First-principles data

## RhPtSi in F-43m
LDA results
lowest optical phonon at the zone centre (negative if imaginary): 218.1 cm⁻¹

## ScYSe3 in P2_1/m
PBEsol results
bulk modulus: 36 GPa

## Sr3LaY3O9 in R3
r2SCAN results
lowest optical phonon at the zone centre (negative if imaginary): 63.02 cm⁻¹
mean electronic relative permittivity: 3.697
long-wavelength refractive index (mean over directions): 1.923
birefringence (extraordinary less ordinary index): 0.018

## TlIn4I4Br in Immm
PBEsol results
shear modulus (Hill average): 6.61 GPa
Young's modulus (Hill average): 17.68 GPa
highest zone-centre vibration of the computed cell: 89.67 cm⁻¹
energy of mixing from TlIn4I5 and TlIn4Br5 in the Immm structure: 2.659 meV/atom
Poisson's ratio (Hill average): 0.338
longitudinal speed of sound in a polycrystal: 2.238 km/s

## ordered LiIn0.5Ga0.5Se2 in I-4, uniaxial [001] strain of +2%
DD-r²SCANH results
calculated smallest direct gap: 3.423 eV

## Zr4MoPd in P4/mmm
r2SCAN results
volume: 20 Å³ per atom

## CaGe in Cmcm
PET-OMAD-S (machine-learned potential) results
shear modulus (Hill average): 34.94 GPa
Young's modulus (Hill average): 84.18 GPa
Poisson's ratio (Hill average): 0.205
longitudinal speed of sound in a polycrystal: 4.911 km/s
transverse speed of sound in a polycrystal: 2.993 km/s
elastic Debye temperature: 341.2 K

## BaCaCu in I4mm
PET-OMAD-S (machine-learned potential) results
volume: 32 Å³ per atom